First-principles data

compound & space group & system & functional & remark & result \\
\hline
trigonal Cd$_3$Zn$_3$Se$_5$Te & P3m1, No. 156 & +0.8% biaxial strain in the (0001) plane & HSE06 hybrid DFT & doubtful: two programs disagree under PBEsol & harmonic mean of the directional hole effective masses 0.340 m0 \\
ScNiNO & Pmmm & - & r²SCAN-L & - & calculated band gap E$_g$ 0.18 eV \\
cubic Cs$_2$InBiBr$_6$ & Fm-3m, No. 225 & +1% biaxial strain in the (001) plane & GGA-PBEsol & - & harmonic mean of the directional hole effective masses 0.048 m0; ΔE vs. the undeformed cell 1.020 meV per atom; average in-plane stress (tensile positive) 0.440 GPa \\
monoclinic Sc$_5$S$_6$ & C2/m, No. 12 & - & GGA-PBEsol & - & calculated band gap E$_g$ 0.00 eV \\
tetragonal Li$_4$OBr$_2$ & I4/mmm, No. 139 & -1% biaxial strain in the (110) plane & HSE06 hybrid DFT & - & calculated E$_g$^dir 6.290 eV; harmonic mean of the directional hole effective masses 1.763 m0 \\
monoclinic Ca$_2$CoZnO$_6$ & C2/m, No. 12 & on the lattice of Ca2IrZnO6 & GGA-PBEsol & - & DOS near E$_F$ (about ±0.2 eV) 0.652 states/eV per atom; spin polarisation near the Fermi level -95.60 %; max. atomic spin moment m$_s$ 1.468 μB \\
rhombohedral CdLi$_4$As$_2$ & R-3m, No. 166 & - & PET-OMAD-S (machine-learned potential) & - & lowest zone-center optical phonon frequency (negative if imaginary) 79.19 1/cm \\
IrCo2 & Fd-3m & - & DFT-LDA & - & atomic volume 11.4 Å³ per atom \\
tetragonal Y$_6$Al$_3$O$_2$ & I4/mmm, No. 139 & - & GGA-PBEsol & - & bulk modulus K 71 GPa \\
HgCd2S2Se & P3m1 & - & r2SCAN meta-GGA & - & atomic volume 26.8 Å³ per atom \\
BiIn2SbTe6 & Cm & - & r²SCAN+D3(BJ) & - & DOS near E$_F$ (about ±0.2 eV) 0.098 states/eV per atom \\
C6H5NO3 & P21/m & - & rev-vdW-DF2 & - & calculated band gap E$_g$ 2.76 eV \\